{"formula": "WTi₂", "sg": "I4/mmm", "case": "+3% biaxial strain in the (001) plane", "xc": "GGA-PBEsol", "atomic volume [Å3/atom]": 16.3}
{"formula": "KLu2NbO6", "sg": "R3", "xc": "BLYP", "remark": "doubtful", "hole effective mass (harmonic mean over directions) [m_e]": 3.008}
{"formula": "ZnHg₂MgSe₄", "sg": "R3m", "case": "+1.6% uniaxial strain along [0001]", "xc": "GGA-PBEsol", "remark": "without LO-TO splitting", "highest optical phonon frequency at Γ [cm-1]": 286}
{"formula": "Al5C3N", "sg": "P63mc", "case": "+1% uniaxial strain along [11-20], other dimensions held", "xc": "r²SCAN", "average nearest-neighbor distance [Å]": 1.926, "min. C–1NN distance [Å]": 1.890, "largest C–ligand distance in the first coordination shell [Å]": 2.195}
{"formula": "RhIn2", "sg": "Fm-3m", "xc": "PBEsol+DMFT", "largest local d moment surviving at long times in the paramagnet [Bohr magnetons]": 0.040, "instantaneous d-shell moment (maximum over sites) [Bohr magnetons]": 1.105, "quasiparticle mass enhancement factor m*/m_b": 1.054}
{"formula": "Au3Pd2", "sg": "Immm", "xc": "GGA-PBEsol", "remark": "without LO-TO splitting", "highest optical phonon frequency at Γ [cm-1]": 181}
{"formula": "WMo2S2Se4", "sg": "Cm", "case": "+1.2% uniaxial strain along [010]", "xc": "GFN1-xTB (tight binding)", "min. optical phonon freq. at Γ (imag. as negative) [cm-1]": 79.84}
{"formula": "Pd₂Ti₂GeSi", "sg": "R3m", "case": "+2.4% biaxial strain in the (0001) plane", "xc": "GGA-PBEsol", "min. optical phonon freq. at Γ (imag. as negative) [cm-1]": 59.54}
{"formula": "Hf3ZrCl8", "sg": "R3m", "xc": "rVV10", "enthalpy of formation [eV per atom]": -1.73}
{"formula": "Zr3Sc3Ru2Au4", "sg": "I4/mmm", "xc": "GGA-PBEsol", "K_0 [GPa]": 147}
{"formula": "GaFe₂C", "sg": "C2/m", "xc": "PET-OMat-S (machine-learned potential)", "remark": "not the ground state; without LO-TO splitting", "highest optical phonon frequency at Γ [cm-1]": 644}
{"formula": "Zn2CdHgS3Se", "sg": "Amm2", "xc": "MACE-MPA-0 (machine-learned potential)", "K_0 [GPa]": 55}
{"formula": "Ru₃NbB", "sg": "Pm-3m", "xc": "SevenNet-l3i5 (machine-learned potential)", "min. optical phonon freq. at Γ (imag. as negative) [cm-1]": -64.32}
{"formula": "NbZr₃N₄", "sg": "I4/mmm", "xc": "HSE", "enthalpy of formation [eV per atom]": -1.64}
{"formula": "Cd2HfO4", "sg": "C2/m", "xc": "GGA-PBEsol", "total (electronic + ionic) dielectric constant": 21.8}
{"formula": "AgSrBa₂", "sg": "P4/mmm", "xc": "PET-MAD-S 1.6 (machine-learned potential)", "remark": "without LO-TO splitting", "highest optical phonon frequency at Γ [cm-1]": 88}
{"formula": "CdSnPSb", "sg": "I212121", "case": "on the lattice of CdSnAsSb", "xc": "HLE17", "calculated E_gap [eV]": 0.00}
{"formula": "Al₂GaN₂As", "sg": "I-4m2", "xc": "GGA-PBEsol", "enthalpy of formation [eV per atom]": -0.54}
{"formula": "Al4P3As", "sg": "R3m", "case": "at 8 GPa", "xc": "DD-RSH-CAM", "calculated lowest direct bandgap [eV]": 3.050}
{"formula": "InScLa₂O₆", "sg": "R-3", "case": "on the lattice of La2AlInO6", "xc": "HSE", "min. optical phonon freq. at Γ (imag. as negative) [cm-1]": -69.19}
{"formula": "AlCsS₂", "sg": "C2/c", "case": "+1.6% uniaxial strain along [010]", "xc": "r²SCAN", "remark": "without LO-TO splitting", "highest optical phonon frequency at Γ [cm-1]": 525}
{"formula": "Zn₂SiO₄", "sg": "I-42m", "expt.": "Zn2SiO4 (willemite, R-3): band gap 5.4 eV", "xc": "HSEsol", "calculated E_gap [eV]": 4.46}
{"formula": "MgPtCu4", "sg": "F-43m", "xc": "r²SCAN", "electron-phonon coupling strength λ": 0.262, "electron MFP at 300 K [nm]": 11.00}
{"formula": "SrSbAsO₆", "sg": "P312", "xc": "SevenNet-0 (machine-learned potential)", "enthalpy of formation [eV per atom]": -1.86}
{"formula": "HfSiO₄", "sg": "I4₁/amd", "expt.": "a = 6.573 Å (zircon type (hafnon), synthetic), density 7 g/cm³ (hafnon, zircon type)", "xc": "r²SCAN", "lattice constant a [Å]": 6.582, "c-axis length [Å]": 5.972, "ρ [g cm⁻³]": 6.947, "average nearest-neighbor distance [Å]": 1.705}
{"formula": "Al₃PAsSb", "sg": "P3m1", "case": "+2.4% biaxial strain in the (11-20) plane", "xc": "GGA-PBEsol", "remark": "without LO-TO splitting", "highest optical phonon frequency at Γ [cm-1]": 403}
{"formula": "CdHgZn2S4", "sg": "I-4", "xc": "GGA-PBEsol", "elastic stiffness coefficient c13 [GPa]": 59.48, "elastic stiffness coefficient c33 [GPa]": 85.60, "elastic stiffness coefficient c44 [GPa]": 34.72, "Poisson's ratio (Voigt–Reuss–Hill average)": 0.342, "polycrystalline longitudinal elastic wave velocity v_l [km/s]": 4.334, "isotropic aggregate V_S [km/s]": 2.123}
{"formula": "ScIn5N6", "sg": "P-4m2", "xc": "r²SCAN", "electron effective mass m* [m_e]": 0.09}
{"formula": "BaSrAuAg", "sg": "F-43m", "xc": "PET-OMat-S (machine-learned potential)", "enthalpy of formation [eV per atom]": -0.48}
{"formula": "LaAgGa2", "sg": "R-3m", "xc": "HSE", "K_0 [GPa]": 69}
{"formula": "Ni₃Co", "sg": "R-3m", "case": "+0.8% biaxial strain in the (0001) plane", "xc": "r²SCAN+rVV10", "atomic volume [Å3/atom]": 10.6}
{"formula": "IrV", "sg": "Pmma", "case": "on the lattice of CrIr", "xc": "GGA-PBEsol", "D(E) averaged from about 0.2 eV below to about 0.2 eV above E_F [states/eV per atom]": 1.227, "average band velocity magnitude at E_F [10⁵ m/s]": 3.037}